| Compound | Space group | Theory | Elastic stiffness C11 [GPa] | Elastic stiffness C12 [GPa] | Elastic stiffness C13 [GPa] | Elastic stiffness C22 [GPa] | Elastic stiffness C23 [GPa] | Elastic stiffness C33 [GPa] |
|---|---|---|---|---|---|---|---|---|
| BaSnV2O8 | C2/m | r2SCAN | 63.1 | 35.8 | 22.5 | 157 | 58.6 | 111 |